Simulation summary

RhNiCo2Ru2 (Pmm2) by GGA-PBEsol => calculated electronic band gap 0.0 eV
(100) SnIr2U2 surface (P4/mbm), film thickness 3.8 Å by PBEsol+SOC => work function Φ 3.6 eV
Ti4GeC2Bi (P-6m2) by PET-OMat-S (machine-learned potential) => E_form -0.7 eV per atom
gallium monosulfide (R-3m), vanadium on the S site, with 12.5% vanadium by r²SCAN+D3(BJ) => a-axis length 3.574 Å, lattice parameter c 21.94 Å, ⟨d⟩ from the doped site to its 3 NNs 2.572 Å, per-atom volume change ΔV/V0 -6.261 %
Pd2BaGeAs (I4/mmm) by r²SCAN => density of states within about 0.4 eV of the Fermi energy 0.413 states/eV per atom
ordered Sn0.5Ge0.5 (R3m), Ga on the Sn site (Ga_{Sn}) (site 1 of 4), site fraction 1/16 by r²SCAN => a-axis length 4.310 Å, lattice parameter c 42.33 Å, ⟨d⟩ from the doped site to its 4 NNs 2.539 Å, per-atom volume change ΔV/V0 -1.473 %
ZrTiCN (R3m), neutral vacant Ti site (Va_{Ti}), 28-atom simulation cell by GGA-PBEsol => density of states within about 0.4 eV of the Fermi energy 0.213 states/eV per atom
V2Sc2Ge2N (I4/mmm), Ga on the Ge site (Ga_{Ge}), site fraction 1/10 by r²SCAN (remark: doubtful: the cells may differ in a second way, such as a distortion that only some of them made, so their differences needn't come from the stated change) => a-axis length 3.906 Å, lattice parameter c 13.99 Å, ⟨d⟩ from the doped site to its 9 NNs 2.780 Å, per-atom volume change ΔV/V0 0.137 %
MgHfPtZn (F-43m), (110) surface, 6.8 Å film by LDA => work function Φ 3.8 eV
AgCuHPS4 (P1) by GGA-PBEsol (remark: doubtful: two programs disagree under PBEsol) => electron band mass 0.34 mₑ
(010) Cu2BaSi surface (Pmmn), film thickness 13.1 Å by HSE (remark: doubtful: it includes the strain energy of another functional's geometry) => surface formation energy 0.8 J m⁻²
Ga2AuAgSe4 (I-4), Cd on the Ag site (Cd_{Ag}), site fraction 1/5 by HSE (remark: doubtful: it includes the strain energy of another functional's geometry) => ΔE_sub 0.4 eV